First-principles data

1. smithite (AgAsS2) (space group C2/c, #15): r2SCAN+rVV10 area-averaged γ of the equilibrium crystal shape (ECS) 0.24 J/m², area fraction of the dominant facet family in the Wulff shape 36 %, flatness of the equilibrium crystal shape 1.63, elongation of the equilibrium crystal habit 1.06, sphericity Ψ of the equilibrium particle shape 0.86, nanoparticle formation energy (size 5 nm) -0.073 eV per atom
2. Sr32Mg15SiP32 (space group Cm, #8): LAK atomic volume 27.2 Å3/atom
3. YGa6Sb3Se6 (space group P63mc): r2SCAN+rVV10 E_f -0.71 eV per atom
4. Sr5O(PO4)3 (0001) (space group P63/m, #176), on: anion: r2SCAN energy of adsorption E_ad of H bound to an anion -2.81 eV